{"compound": "amorphous 2:2:1 indium-gallium-zinc oxide", "system": "O atom (of a hydroxyl; neighbours Ga at 2.01 Å (which has 5 O), In at 2.21 Å (7 O), In at 2.46 Å (6 O); H at 0.971 Å; 0.97 Å from the defect) at interstitial H (charge -1; as a hydroxyl; nearest metals Ga at 2.7 Å, Zn at 2.7 Å, In at 2.9 Å, In at 2.9 Å and In at 3.1 Å)", "method": "HSE06 on r2SCAN geometries", "remark": "such values missed their lab check; a learned potential made the glass; metals trap two of the electrons, and in HSE06 such forms are almost never as stable as charge +1", "¹⁷O quadrupole coupling C_Q (eQV_zz/h) [MHz]": -6.85, "electric-field-gradient (EFG) asymmetry η": 0.55}
{"compound": "a-InGaZnO4 cooled at a rate of 270 × 10¹² K/s", "system": "O atom (bonded to 1 In, 1 Ga and 2 Zn; 3.22 Å from the defect) at an O vacancy (charge 0; the missing O was bonded to 1 In and 2 Zn; nearest metals Zn at 1.7 Å, Zn at 1.7 Å, In at 2.5 Å, Ga at 3.6 Å and Zn at 3.6 Å)", "method": "r2SCAN meta-GGA", "remark": "such values missed their lab check; a learned potential made the glass", "¹⁷O quadrupole coupling C_Q (eQV_zz/h) [MHz]": -3.51, "electric-field-gradient (EFG) asymmetry η": 0.86}
{"compound": "a-Ga-Zn-O (cation ratio Ga:Zn = 1:5)", "system": "O atom (bonded to 4 Zn at 1.88 to 2.14 Å), defect-free, quenched sample 1", "method": "r2SCAN meta-GGA", "remark": "such values missed their lab check; a learned potential made the glass", "¹⁷O quadrupole coupling C_Q (eQV_zz/h) [MHz]": 2.43, "electric-field-gradient (EFG) asymmetry η": 0.16}
{"compound": "amorphous In-Ga oxide (In:Ga = 2:1)", "system": "O atom (bonded to 3 In and 1 Ga; to 2 In and 1 Ga without the defect; 2.74 Å from the defect) at an O vacancy holding one H (charge -1; as H on metal; the missing O was bonded to 2 In and 1 Ga; nearest metals In at 1.4 Å, In at 1.9 Å, Ga at 2.2 Å, In at 3.4 Å and In at 3.4 Å)", "method": "LAK on r2SCAN geometries", "remark": "such values missed their lab check; a learned potential made the glass; metals trap two of the electrons, and in HSE06 such forms are almost never as stable as charge +1; the sign means little, as η is near 1", "¹⁷O quadrupole coupling C_Q (eQV_zz/h) [MHz]": 2.47}
{"compound": "amorphous Ga2O3", "system": "O atom (bonded to 3 Ga; 3.10 Å from the defect) at an O vacancy (charge 0; the missing O was bonded to 3 Ga; nearest metals Ga at 1.5 Å, Ga at 1.7 Å, Ga at 2.2 Å, Ga at 3.3 Å and Ga at 3.5 Å)", "method": "HSE06 on r2SCAN geometries", "remark": "such values missed their lab check; a learned potential made the glass", "¹⁷O quadrupole coupling C_Q (eQV_zz/h) [MHz]": 6.03}
{"compound": "amorphous 4:1:1 indium-gallium-zinc oxide", "system": "O atom (neighbours Ga at 1.96 Å (which has 4 O), In at 2.11 Å (5 O), In at 2.16 Å (5 O), In at 2.65 Å (6 O); 1.96 Å from the defect) at an O vacancy (charge +2; the missing O was bonded to 3 In and 1 Ga; nearest metals In at 2.2 Å, In at 2.3 Å, In at 2.4 Å, Ga at 2.4 Å and In at 3.1 Å)", "method": "HSE06 on r2SCAN geometries", "remark": "such values missed their lab check; a learned potential made the glass", "¹⁷O quadrupole coupling C_Q (eQV_zz/h) [MHz]": 3.54, "electric-field-gradient (EFG) asymmetry η": 0.52}
{"compound": "amorphous 1:1:2 indium-gallium-zinc oxide", "system": "O atom (bonded to 1 Ga and 3 Zn; 3.92 Å from the defect) at interstitial H (charge +1; as a hydroxyl; nearest metals Ga at 2.3 Å, Zn at 2.4 Å, Zn at 2.5 Å, Zn at 2.6 Å and In at 3.1 Å)", "method": "HSE06 on r2SCAN geometries", "remark": "such values missed their lab check; a learned potential made the glass", "¹⁷O quadrupole coupling C_Q (eQV_zz/h) [MHz]": 3.33}
{"compound": "a-In-Zn-O (cation ratio In:Zn = 1:1)", "system": "O atom (bonded to 3 In; 2.71 Å from the defect) at an O vacancy holding one H (charge +1; as H on metal; the missing O was bonded to 1 In and 3 Zn; nearest metals Zn at 1.9 Å, Zn at 2.0 Å, Zn at 2.1 Å, Zn at 2.7 Å and In at 3.0 Å)", "method": "LAK on r2SCAN geometries", "remark": "such values missed their lab check; a learned potential made the glass; includes a lasting rearrangement of the glass", "¹⁷O quadrupole coupling C_Q (eQV_zz/h) [MHz]": 4.56}
{"compound": "amorphous In-Ga-Zn oxide (In:Ga:Zn = 4:2:3)", "system": "O atom (bonded to 1 In, 1 Ga and 1 Zn; 1.50 Å from the defect) at an O vacancy holding two H (charge +2; as one H on metal and a hydroxyl; the missing O was bonded to 2 In and 2 Ga; nearest metals Ga at 1.8 Å, Ga at 2.2 Å, In at 2.4 Å, In at 2.5 Å and Zn at 3.5 Å)", "method": "HSE06 on r2SCAN geometries", "remark": "such values missed their lab check; a learned potential made the glass", "¹⁷O quadrupole coupling C_Q (eQV_zz/h) [MHz]": 4.10}
{"compound": "a-Ga-Zn-O (cation ratio Ga:Zn = 2:1)", "system": "O atom (bonded to 3 Ga; 3.56 Å from the defect) at interstitial H (charge -1; as a hydroxyl; nearest metals Ga at 2.4 Å, Ga at 2.4 Å, Ga at 2.5 Å, Ga at 2.5 Å and Ga at 2.6 Å)", "method": "HSE06 on r2SCAN geometries", "remark": "such values missed their lab check; a learned potential made the glass; metals trap two of the electrons, and in HSE06 such forms are almost never as stable as charge +1; the sign means little, as η is near 1", "¹⁷O quadrupole coupling C_Q (eQV_zz/h) [MHz]": 5.05}
{"compound": "amorphous 2:1:1 indium-gallium-zinc oxide", "system": "O atom (bonded to 2 In and 1 Ga at 1.83 to 2.15 Å), defect-free, quenched sample 6", "method": "LAK on r2SCAN geometries", "remark": "such values missed their lab check; a learned potential made the glass", "¹⁷O quadrupole coupling C_Q (eQV_zz/h) [MHz]": 3.73}
{"compound": "a-In-Zn-O (cation ratio In:Zn = 2:1)", "system": "O atom (bonded to 4 In; 2.67 Å from the defect) at an O vacancy (charge 0; the missing O was bonded to 3 In; nearest metals In at 1.7 Å, In at 1.8 Å, In at 2.8 Å, In at 3.3 Å and In at 3.7 Å)", "method": "HSE06 on r2SCAN geometries", "remark": "such values missed their lab check; a learned potential made the glass; the sign means little, as η is near 1", "¹⁷O quadrupole coupling C_Q (eQV_zz/h) [MHz]": 1.65}